Au2 Ga1 Mn1 in Fm-3m, uniaxial [110] strain of +1.2%; BLYP; net moment 0.99 μB per atom
Co2 Mg2 Y1 in I4/mmm; optB88-vdW; net moment 0.05 μB per atom
Fe5 Ga1 in Cmmm; MS-PBEl; net moment 2.05 μB per atom
MnReIr10 in C2/m; rev-vdW-DF2; net moment 0.17 μB per atom